First-principles data

Cs₃AsO₃ [P2₁3] by r2SCAN+rVV10 -> nearest-neighbour As–O distance 1.76 Å, nearest-neighbour Cs–O distance 2.86 Å
Sc₇CBr₁₂ [R3] by r2SCAN+rVV10 -> nearest-neighbour Sc–C distance 2.26 Å, nearest-neighbour Sc–Br distance 2.64 Å
Ca₃Ir₄Ga₇ [C2/m] by r2SCAN meta-GGA -> nearest-neighbour Ir–Ga distance 2.48 Å, nearest-neighbour Ca–Ga distance 2.98 Å, nearest-neighbour Ca–Ir distance 3.01 Å
K₂NiMo₂O₈ [Cmce] by r2SCAN+U -> nearest-neighbour Mo–O distance 1.75 Å, nearest-neighbour Ni–O distance 2.00 Å, nearest-neighbour K–O distance 2.60 Å
ordered PdSn₀.₅Si₀.₅ [P2₁/m] by r2SCAN meta-GGA -> nearest-neighbour Pd–Si distance 2.42 Å, nearest-neighbour Pd–Sn distance 2.70 Å
Li₂NiH₆ [Fm3̄m] by r2SCAN meta-GGA -> nearest-neighbour Ni–H distance 1.48 Å, nearest-neighbour Li–H distance 2.26 Å
Ta₅Mo₄Mn [P4/mmm] by r2SCAN meta-GGA -> nearest-neighbour Ta–Mn distance 2.70 Å, nearest-neighbour Ta–Mo distance 2.77 Å
Hf₃RuN [Cmcm] by r2SCAN meta-GGA -> nearest-neighbour Hf–N distance 2.26 Å, nearest-neighbour Hf–Ru distance 2.71 Å
SrAu₂GaSn [P4/nmm] by r2SCAN meta-GGA -> nearest-neighbour Au–Ga distance 2.52 Å, nearest-neighbour Au–Sn distance 2.86 Å, nearest-neighbour Sr–Au distance 3.45 Å
SrIr₂As₂ [I4/mmm] by r2SCAN meta-GGA -> nearest-neighbour Ir–As distance 2.49 Å, nearest-neighbour Sr–As distance 3.27 Å
SrHfAs2 [R-3m] by r2SCAN meta-GGA -> nearest-neighbour Hf–As distance 2.75 Å, nearest-neighbour Sr–As distance 3.09 Å
Tl2ScPuSe4 [P2/m] by r2SCAN+rVV10 -> nearest-neighbour Sc–Se distance 2.74 Å, nearest-neighbour Pu–Se distance 2.89 Å, nearest-neighbour Tl–Se distance 3.22 Å
Y2MgIr [P4/mmm] by r2SCAN meta-GGA -> nearest-neighbour Y–Ir distance 2.96 Å, nearest-neighbour Y–Mg distance 3.37 Å
C₁₂H₁₄N₄ [P1̄] by r2SCAN+rVV10 -> nearest-neighbour H–N distance 1.03 Å, nearest-neighbour C–H distance 1.08 Å, nearest-neighbour C–N distance 1.30 Å, C–C nearest-neighbor distance 1.38 Å
K₂MoI₂Cl₄ [C2/m] by r2SCAN+U+rVV10 -> nearest-neighbour Mo–Cl distance 2.38 Å, nearest-neighbour Mo–I distance 2.81 Å, nearest-neighbour K–Cl distance 3.28 Å
Ta8VGa2 [C2/m] by r2SCAN meta-GGA -> nearest-neighbour Ta–V distance 2.70 Å, nearest-neighbour Ta–Ga distance 2.72 Å, Ta–Ta nearest-neighbor distance 2.73 Å